Compound & Symmetry & Case & Method & Remark & Result \\
\hline
tetragonal PdIn$_{2}$(100) & #140 & 13.1 Å film & v2-sregTM & - & density of states within about 0.2 eV of the Fermi level 0.423 states/eV per atom \\
tetragonal Ni$_{6}$Sb & #123 & - & r2SCAN & - & density of states within about 0.4 eV of the Fermi level 0.985 states/eV per atom; spin polarisation near the Fermi level -58.47 %; largest spin moment on one atom 0.896 μB \\
monoclinic TaTe$_{2}$ & #12 & antimony-for-tellurium substitution (site 3 of 3), 1 in 18 & r²SCAN-L & doubtful: it includes the strain energy of another functional's geometry & substitution energy 0.99 eV \\
tetragonal Zr$_{2}$GaSb$_{3}$ & #115 & tantalum-for-zirconium substitution, 1 in 8 & PBEsol & - & density of states within about 0.4 eV of the Fermi level 0.355 states/eV per atom \\